First-principles data

According to DFT (r2SCAN), Al2 Pd1 [Fm-3m, cubic] has an energy difference (rutile type minus reference structure) of 368 meV per atom.
At the DFT (r2SCAN) level, As1 Rh2 [Fm-3m, cubic] shows an energy difference (rutile type minus reference structure) of 502 meV per atom.